GGA-PBEsol predicts that the (111) surface of Na2Te in Fm-3m (8.4 Å film) has a surface energy of 0.20 J/m².
r²SCAN predicts that the (10-10) surface of Be2GaTi3 in P-3m1 (14.6 Å film) (remark: doubtful: it includes the strain energy of another functional's geometry) has a surface energy of 2.16 J/m².